First-principles data

HSE predicts that titanium on the molybdenum site (site 1 of 2) in beta-MgMoO<sub>4</sub> (C2/m, #12) (1 out of 4) has a lattice constant a of 10.52 Å, a lattice constant b of 9.245 Å, a lattice constant c of 6.972 Å, a mean distance from the doped site to its 4 nearest neighbours of 1.817 Å and a change in volume per atom of 0.282 %.